DFT results

α-cristobalite SiO2(101) with 4.9 single silanols per nm², gain peak (mostly the O-H stretch of weakly hydrogen-bonded OH bonded to Si) in the infrared difference spectrum (after less before, reacting groups only, field normal to the surface, 20 cm-1 line width) of the step O-HfBr3* + H → O-HfBr2* + HBr (earlier: HfBr4 binds at O-H and loses Br as HBr), 1.6 nm² cell; r2SCAN+rVV10 (remark: such values missed their lab check in r2SCAN+rVV10; the product may have lower forms); harmonic wavenumber: 3572 cm-1